Calculations on Al₂B₂N₃P [Pmm2, No. 25] with rev-vdW-DF2 yield a V/N of 11.7 Å³ per atom. With GGA-PBEsol, we obtain for ZrSi₃O₈ [P-4m2, No. 115] a m_h* (harmonic average over directions) of 1.786 m0. Calculations on ordered Mg₀.₂Cd₀.₆Zn₀.₂Te [Cm, No. 8] with GGA-PBEsol yield a formation energy per atom of -0.46 eV atom⁻¹. With PET-OMat-S+D3(BJ) (machine-learned potential), we obtain for Hf₃Ge₃Si₆N₁₆ [P1, No. 1] a formation energy per atom of -1.00 eV atom⁻¹.